{"compound": "Cu4Zn8Sn", "space_group": "C2/m", "system": "Al substituting for Zn (14-fold site), 1 in 16", "method": "PBEsol", "near-Fermi-level density of states (DOS, window half-width ≈ 0.4 eV) [states/eV per atom]": 0.301}